{"formula": "In₂YSr", "sg": "#123", "xc": "r2SCAN", "average volume per atom [Å^3/atom]": 30}